DFT results

A surface Ru atom (bonded to 9 Ru, and to N of the adsorbate; level with the adsorbate-free surface's top heavy atom; one of 3 alike) beside intact adsorbed benzotriazole on clean Ru(0001) (areal coverage of 0.99 per square nanometer) was studied in PBEsol ΔSCF on r2SCAN+rVV10 geometries (remark: its lab check passed, but had no case like this), where its E$_{B}$(Ru 3d5/2) (E$_{F}$ = 0, calibrated to one experimental line) equals 279.75 eV and its Ru 3d5/2 relative binding energy (substrate line set to zero) equals -0.24 eV.